Calculated properties

Pb₁₁SnCu₂Ni₆ (No. 6) by DFT (r2SCAN) => density of states within about 0.4 eV of the Fermi energy 0.492 states/eV per atom
La₄GeP₂ (No. 63) by vdW-DF3-opt2 => density of states within about 0.4 eV of the Fermi energy 0.699 states/eV per atom
Cr₅MgTeSe₇ (No. 160) by DFT (PBEsol) (remark: doubtful: the average over energy may be far from the value at the Fermi level itself, and can even change the other way) => density of states within about 0.4 eV of the Fermi energy 0.305 states/eV per atom
Hf₂KCsTe₄ (No. 6) by BEEF-vdW => density of states within about 0.4 eV of the Fermi energy 0.519 states/eV per atom, enthalpy of mixing ΔH_mix from the R3m end members KHfTe₂ and CsHfTe₂ 9.504 meV atom⁻¹
Co₂Pt₂SiGe (No. 99), aluminum substituting for silicon (Al_Si), 1 in 4 by r2SCAN+rVV10 => density of states within about 0.4 eV of the Fermi energy 0.513 states/eV per atom, spin polarization ratio near the Fermi energy -56.35 %, net spin magnetization integrated over the cell 7.548 μB, maximum spin magnetic moment on a single atom 1.455 μB
SnCo₂Mg (No. 123), antimony substituting for tin (Sb_Sn), 1 in 8 by DFT (r2SCAN) => density of states within about 0.4 eV of the Fermi energy 0.563 states/eV per atom
AuRhMg₂ (No. 225), neutral rhodium-on-magnesium antisite defect (Rh_Mg), 32-atom cell by DFT (PBEsol) => density of states within about 0.4 eV of the Fermi energy 0.521 states/eV per atom
Pd₉NbHf₂ (No. 123), neutral hafnium monovacancy (V_Hf), 24-atom cell by AM05 => density of states within about 0.4 eV of the Fermi energy 0.309 states/eV per atom
GaAu (No. 62) by HSE12 => density of states within about 0.4 eV of the Fermi energy 0.212 states/eV per atom
Sc4ZnN3 (P63/mmc), C substituting for N (site 2 of 2), 5.56% C by r2SCAN+D3(BJ)-ATM => density of states within about 0.4 eV of the Fermi energy 0.370 states/eV per atom
Co₂GdSi₂ (No. 139) by DFT (PBEsol) => density of states within about 0.4 eV of the Fermi energy 0.617 states/eV per atom, maximum spin magnetic moment on a single atom 7.029 μB
InNi₆V (No. 123), neutral indium monovacancy (v_In), 32-atom cell by DFT (r2SCAN) => density of states within about 0.4 eV of the Fermi energy 0.876 states/eV per atom